DFT results

Task: estimate the DFT (LDA) result for a (110)-oriented GaMgZn surface (C2/m) (thickness t = 11.1 Å).
Answer: work function 4.53 eV

Q: What does DFT (r2SCAN) give for a (100)-oriented AuInLaZn₂ surface (I4̄m2) (thickness t = 4.4 Å)?
A: The work function is 3.93 eV.

Q: What does hybrid DFT (HSE06) give for a (100)-oriented GaRhV₂ surface (I4/mmm) (thickness t = 8.2 Å)?
A: The work function is 4.48 eV.

Q: What does DFT (PBEsol) give for the (11-20) surface of TaNbC2 (R3m) (4.6 Å film)?
A: The work function is 3.98 eV.

Q: What does vdW-DF2 give for a (110) film of CeC2 (about 10 Å thick, with Ca for the outermost Ce)?
A: The work function is 3.37 eV.

Q: What does DFT (LDA) give for a (010)-oriented FeSiU surface (Pnma) (thickness t = 7.7 Å)?
A: The work function is 4.37 eV.

Q: What does DFT (PBEsol) give for a (010)-oriented CrV₃ surface (Immm) (thickness t = 6.2 Å)?
A: The work function is 4.91 eV.

Q: What does BLYP give for a (101̄0)-oriented CrIr₂ surface (P6̄2m) (thickness t = 12.4 Å)?
A: The work function is 4.38 eV.